| Formula | Space group | Case | Theory | Remark | Electron band mass [m_0] |
|---|---|---|---|---|---|
| In4S2Se3Te | Pm | - | r2SCAN+rVV10 | doubtful: the gap is so narrow that the bands may be inverted | 0.31 |
| In2AlP2As | P3m1 | (0001)-plane biaxial strain: -0.8% | LAK | - | 0.14 |
| rocksaline MgWN2 | - | (0001)-plane biaxial strain: +2% | r²SCAN | doubtful: two programs disagree under PBEsol | 0.45 |
| MgSiS3 | C2/c | - | PBEsol | - | 0.43 |